ordered Mg0.25Cd0.25Zn0.5Te (P3m1), (11-20) surface, 11.0 Å film; r2SCAN meta-GGA; electron affinity: 3.3 eV
Sc3AsTe (P21/m), Bi substituting for Sc (12-fold site), 1 in 18; OFR2 (remark: doubtful: it includes the strain energy of another functional's geometry); substitution energy: 0.6 eV